Compound & System & Theory & Remark & Result \\
\hline
reaction Ru(C2H5)Cp(CO)2* → Ru(CH3CH)Cp(CO)2* + H* on Ru(0001) precovered with 7.5 H per nm² & 1.59 nm² of surface per periodic cell & RPBE//rev-vdW-DF2 & - & activation energy from the adsorbed reactant 0.42 eV; transition-state level on the energy profile, with the gas-phase reactant as zero 0.38 eV; coverage-induced shift of the transition-state energy from its clean-surface value, both relative to the gas phase 0.26 eV \\
dissociation of adsorbed CH2CHCCH into CH2CHCC* and H* on Al-terminated Al3Ta(110) & - & r²SCAN+rVV10//rev-vdW-DF2 & the same calculation in rev-vdW-DF2 missed its lab check & activation energy from the adsorbed reactant 1.26 eV; transition-state level on the energy profile, with the gas-phase reactant as zero -0.95 eV \\
C2H6_ads → C2H5_ads + H_ads on silicon-terminated tetragonal MoSi2(112) & - & rev-vdW-DF2 & this method missed its lab check & activation energy from the adsorbed reactant 1.36 eV; transition-state level on the energy profile, with the gas-phase reactant as zero 1.12 eV \\
reaction cyclo[CCCHCHCH]* → CHCHCCCH* on Co/Si-terminated CoSi(100) precovered with 16.2 Si per nm² & 1.17 nm² of surface per periodic cell & RPBE//rev-vdW-DF2 & the surface itself rearranges; the layer rearranges into a lower form than its reference; the barrier may be far too high, as the path may not begin at the reactant's lowest pose; the layer is metastable & activation energy from the adsorbed reactant 3.19 eV \\
dissociation of adsorbed SiI3N(CH3)2 into SiI2N(CH3)2* and I* on Si-terminated NbSi2(10-12) & - & optB88-vdW//rev-vdW-DF2 & the same calculation in rev-vdW-DF2 missed its lab check; further bonds break past the saddle & activation energy from the adsorbed reactant 0.05 eV; transition-state level on the energy profile, with the gas-phase reactant as zero -1.05 eV \\
AlI2(a) → AlI(a) + I(a) on the Cu(111) facet & - & rev-vdW-DF2 & this method missed its lab check; the saddle has no imaginary mode on a rigid slab; the top lies below the separated reactants or products & activation energy from the adsorbed reactant -0.01 eV \\
Ir(CH2CHCH2)(CO)3* → Ir(CO)3* + CH2CHCH2* step on the Si-terminated IrSi(011) surface, indexed with b < a < c & - & RPBE//rev-vdW-DF2 & - & activation energy from the adsorbed reactant 0.08 eV; transition-state level on the energy profile, with the gas-phase reactant as zero -0.94 eV \\
reaction Co(Me-amd)* → Co(CH3NC(CH3)NCH2)* + H* on Co/Si-terminated CoSi2(110) & Me-amd: N,N'-dimethylacetamidinate & rev-vdW-DF2 & this method missed its lab check & activation energy from the adsorbed reactant 0.80 eV \\
dissociation of adsorbed CNH2 into CNH* and H* on Si-terminated Mo3Si(110) & - & optB88-vdW//rev-vdW-DF2 & the same calculation in rev-vdW-DF2 missed its lab check & activation energy from the adsorbed reactant 1.14 eV \\
HN(CH3)2(a) → N(CH3)2(a) + H(a) on the Mo(111) facet & - & RPBE//rev-vdW-DF2 & - & activation energy from the adsorbed reactant 0.82 eV; transition-state level on the energy profile, with the gas-phase reactant as zero 0.21 eV \\
surface step CCCCC(ads) → CCCC(ads) + C(ads) on C54-phase TiSi2(111) with Si termination & - & rev-vdW-DF2 & this method missed its lab check; the surface itself rearranges; the barrier may be too low, as DFT didn't follow the whole path & activation energy from the adsorbed reactant 1.40 eV \\
reaction Zn(dmap)* → Zn* + dmap* on Ni(111) & dmap: 1-dimethylamino-2-propoxide & RPBE//rev-vdW-DF2 & - & activation energy from the adsorbed reactant 0.61 eV \\
HCHO(a) → CH2(a) + O(a) on the Co(0001) facet & - & rev-vdW-DF2 & this method missed its lab check & activation energy from the adsorbed reactant 0.66 eV; transition-state level on the energy profile, with the gas-phase reactant as zero -0.45 eV \\
splitting of CHCCH* into co-products CHC* and CH* on the (111) face of rhodium & - & RPBE//rev-vdW-DF2 & - & activation energy from the adsorbed reactant 1.31 eV \\
WO2I_ads → WO2_ads + I_ads on silicon-terminated tetragonal WSi2(112) & - & RPBE//rev-vdW-DF2 & - & activation energy from the adsorbed reactant 0.15 eV \\
the reaction CpH* → (Cp)* + H* on N/Ti-terminated TiN(100) & - & r²SCAN+rVV10//rev-vdW-DF2 & the same calculation in rev-vdW-DF2 missed its lab check & activation energy from the adsorbed reactant 0.58 eV; transition-state level on the energy profile, with the gas-phase reactant as zero -0.25 eV \\
the reaction SiClN(CH3)2* → N(CH3)2* + SiCl* on Si-terminated MnP-type RhSi(011) (axes b < a < c) & - & optB88-vdW//rev-vdW-DF2 & the same calculation in rev-vdW-DF2 missed its lab check & activation energy from the adsorbed reactant 0.60 eV \\
scission of surface-bound CCHO into surface-bound HCO and a carbon adatom on Ir(111) & - & optB88-vdW//rev-vdW-DF2 & the same calculation in rev-vdW-DF2 missed its lab check & activation energy from the adsorbed reactant 0.74 eV \\
CH3CH2CH(ads) → CH3CH2C(ads) + H(ads) on Al-terminated θ-phase CuAl2(001) & - & RPBE//rev-vdW-DF2 & the surface itself rearranges & activation energy from the adsorbed reactant 1.37 eV \\
surface dissociation step PH3* + * → PH2* + H* on Al/Ir-terminated IrAl(110) & - & r²SCAN+rVV10//rev-vdW-DF2 & the same calculation in rev-vdW-DF2 missed its lab check & activation energy from the adsorbed reactant 0.31 eV; transition-state level on the energy profile, with the gas-phase reactant as zero -1.77 eV \\
CH3CH2CH2CH3(a) → CH3CH2CH2CH2(a) + H(a) on the W(110) facet & - & rev-vdW-DF2 & this method missed its lab check & activation energy from the adsorbed reactant 0.66 eV; transition-state level on the energy profile, with the gas-phase reactant as zero 0.18 eV \\
reaction Sc(CH3NC(CH3)NCH2)(Me-amd)2* → Sc(Me-amd)2* + CH3NC(CH3)NCH2* on Al/Sc-terminated Al3Sc(111) & Me-amd: N,N'-dimethylacetamidinate & r²SCAN+rVV10//rev-vdW-DF2 & the same calculation in rev-vdW-DF2 missed its lab check; the barrier may be too low, as DFT didn't follow the whole path & activation energy from the adsorbed reactant 0.55 eV \\
the reaction Ta(NH2)Cl4* → Ta(NH)Cl4* + H* on N-terminated ε-TaN(10-11) & - & optB88-vdW//rev-vdW-DF2 & the same calculation in rev-vdW-DF2 missed its lab check; a bond is so stretched that an adsorbate may be little more than its pieces; a lower path, on which other bonds change too, may exist; the barrier may be far too high, as the path may not begin at the reactant's lowest pose & activation energy from the adsorbed reactant 1.46 eV \\
reaction Ni(EtCp)2* → Ni(EtCp)* + (EtCp)* on Si-terminated NiSi2(111) & - & RPBE//rev-vdW-DF2 & the path may rise further; only an estimate, as no saddle converged & activation energy from the adsorbed reactant 0.77 eV; transition-state level on the energy profile, with the gas-phase reactant as zero 0.66 eV \\
reaction Ru(Me-amd)2(CO)* → Ru(Me-amd)(CO)* + Me-amd* on Ru/Si-terminated CsCl-type RuSi(110) & Me-amd: N,N'-dimethylacetamidinate & r²SCAN+rVV10//rev-vdW-DF2 & the same calculation in rev-vdW-DF2 missed its lab check & activation energy from the adsorbed reactant 0.65 eV \\
the reaction Ti(C2H4)I3* → TiI3* + C2H4* on Al-terminated Al3Ti(110) & - & optB88-vdW//rev-vdW-DF2 & the same calculation in rev-vdW-DF2 missed its lab check; the program warned about an electronic state & activation energy from the adsorbed reactant 0.37 eV \\
splitting of CH2CO* into co-products CH2* and CO* on the (111) face of platinum & - & rev-vdW-DF2 & this method missed its lab check & activation energy from the adsorbed reactant 0.98 eV; transition-state level on the energy profile, with the gas-phase reactant as zero -0.87 eV \\
surface dissociation step CH2N* + * → CH2* + N* on Ni/Si-terminated NiSi(111) & - & rev-vdW-DF2 & this method missed its lab check & activation energy from the adsorbed reactant 1.57 eV \\
dissociation of adsorbed Ru(C2H5)F4 into Ru(C2H4)F4* and H* on Al-terminated RuAl(100) & - & rev-vdW-DF2 & this method missed its lab check & activation energy from the adsorbed reactant 2.15 eV \\
reaction Al(CH3)3* → Al(CH3)2* + CH3* on Al/Ni-terminated NiAl(110) precovered with 1.8 (Cp) per nm² & 1.64 nm² of surface per periodic cell & rev-vdW-DF2 & this method missed its lab check on clean surfaces' barriers & activation energy from the adsorbed reactant 0.23 eV; transition-state level on the energy profile, with the gas-phase reactant as zero -0.66 eV \\